formula, space group, case, functional, remark, step-edge dipole p_step per unit cell along the step (positive if the work function drops) [D]
nickel monoaluminide, Pm-3m, "[001]-oriented step edge on the (110) face, unreconstructed single-layer step, vicinal (430) surface, terrace width 14.2 Å, second most stable edge termination in PBEsol at mid-range chemical potentials, lowest-coordinated atom Ni (CN 8), deficit of 0.5 Al atoms per period relative to bulk and terraces", DFT-PBEsol, such dipoles came out smaller than the few measured ones, 0.109
nickel disilicide, -, "close-packed step with a triangular microfacet (type B) between (111) terraces, CaF2-type, no reconstruction, vicinal (110) with 4.4 Å wide terraces ending in a complete Si-Ni-Si trilayer, step one trilayer high, lowest-energy edge (PBEsol, mid-range μ), stoichiometric, minimum edge CN = 6 on Ni", RPBE on rescaled PBEsol geometries, such dipoles came out smaller than the few measured ones, -0.023
CoSi2, -, "A step (close-packed, with a square microfacet) on the (111) surface, fluorite structure, unreconstructed, terrace ending in a whole Si-Co-Si layer, one layer high, from the vicinal (112) surface with terraces 8.7 Å wide, third lowest-energy edge termination in PBEsol at midway chemical potentials, whose least coordinated atom is Co with 4 neighbours, with 1 fewer Si atom per period than the crystal and its terraces would have", LDA on rescaled PBEsol geometries, such dipoles came out smaller than the few measured ones, 0.544
iridium, Fm-3m, "[011]-oriented step edge on the (100) face, obtained from the unreconstructed stepped (3 -1 1) surface with single-layer steps and 4.1 Å terraces", LDA on rescaled PBEsol geometries, such dipoles came out smaller than the few measured ones, 0.067
RuAl, Pm-3m, "step along [1-10] on the (110) surface, unreconstructed, one layer high, from the vicinal (3 3 -1) surface with terraces 8.9 Å wide, second lowest-energy edge termination in PBEsol at midway chemical potentials, whose least coordinated atom is Ru with 7 neighbours, with 0.5 fewer Al atoms per period than the crystal and its terraces would have", LDA on rescaled PBEsol geometries, such dipoles came out smaller than the few measured ones, -0.012
ruthenium, P6₃/mmc, "[-12-10]-oriented step edge on the (10-10) face, monolayer-high step on the unreconstructed (30-31) vicinal surface, 12.7 Å wide terraces with closely spaced top two planes, PBEsol minimum-energy edge termination with 8-fold coordinated Ru as its least coordinated atom", RPBE on rescaled PBEsol geometries, such dipoles came out smaller than the few measured ones, -0.029
titanium nitride, Fm-3m, "open-type step running in the [11-2] direction on the (111) facet with nitrogen termination, unreconstructed, one layer high, from the vicinal (153) surface with terraces 4.5 Å wide, second lowest-energy edge termination in PBEsol at midway chemical potentials, whose least coordinated atom is N with 2 neighbours, stoichiometric", DFT-PBEsol, such dipoles came out smaller than the few measured ones, 0.781
molybdenum disilicide, -, "[1-11]-oriented step edge on the (110) face, C11b structure, unreconstructed, one layer high, from the vicinal (2 1 -1) surface with terraces 5.9 Å wide, lowest-energy edge termination in PBEsol at midway chemical potentials, whose least coordinated atom is Si with 5 neighbours, stoichiometric", RPBE on rescaled PBEsol geometries, such dipoles came out smaller than the few measured ones, -0.254
Cu, Fm-3m, "step along [001] on the (110) surface, unreconstructed, one layer high, from the vicinal (320) surface with terraces 6.3 Å wide", r²SCAN+rVV10 on rescaled PBEsol geometries, "rough, as it depends on the slab's thickness; such dipoles came out smaller than the few measured ones", 0.033
aluminum, Fm-3m, "close-packed A-step edge (square microfacet) on the (111) face, obtained from the unreconstructed stepped (112) surface with single-layer steps and 6.6 Å terraces", RPBE on rescaled PBEsol geometries, such dipoles came out smaller than the few measured ones, -0.062
tungsten, Im-3m, "[1-11]-oriented step edge on the (110) face, obtained from the unreconstructed stepped (4 3 -1) surface with single-layer steps and 9.0 Å terraces", DFT-PBEsol, such dipoles came out smaller than the few measured ones, 0.176
Mo, Im-3m, "step along [001] on the (110) surface, unreconstructed, one layer high, from the vicinal (210) surface with terraces 6.6 Å wide", RPBE on rescaled PBEsol geometries, such dipoles came out smaller than the few measured ones, 0.273
tantalum, Im-3m, "[1-10]-oriented step edge on the (110) face, obtained from the unreconstructed stepped (5 5 -2) surface with single-layer steps and 8.2 Å terraces", r²SCAN+rVV10 on rescaled PBEsol geometries, "run without spin, though a magnetic state lies lower; such dipoles came out smaller than the few measured ones", 0.649
Rh, Fm-3m, "A step (close-packed, with a square microfacet) on the (111) surface, unreconstructed, one layer high, from the vicinal (557) surface with terraces 13.1 Å wide", DFT-PBEsol, such dipoles came out smaller than the few measured ones, 0.151
Co, P63/mmc, "close-packed steps (A and B in turn) on the (0001) surface, unreconstructed, one layer high, from the vicinal (01-16) surface with terraces 6.4 Å wide, mean of two alternating steps", r²SCAN+rVV10 on rescaled PBEsol geometries, such dipoles came out smaller than the few measured ones, 0.196